Calculated properties

α-cristobalite SiO2(101) with 4.9 single silanols per nm², reaction Si-O-H* + Ti(OMe)4 → Si-O-Ti(OMe)3* + MeOH (next cycle's ligand exchange; following O-H* + SiCl4 → O-SiCl3* + HCl and then O-SiCl3* + H2O → O-SiCl2(OH)* + HCl and then O-SiCl2(OH)* + H2O → O-SiCl(OH)2* + HCl and then O-SiCl(OH)2* + H2O → O-Si(OH)3* + HCl; the grafted Si is bonded to one O of the surface), 1.63 nm² cell by r2SCAN+rVV10 → calculated thin-slab band gap including surface states before the reaction 6.56 eV, calculated HOMO–LUMO gap of the thin slab at the TS (including surface states) 4.33 eV, calculated HOMO–LUMO gap of the thin slab after reaction (including surface states, any gaseous by-product removed) 4.43 eV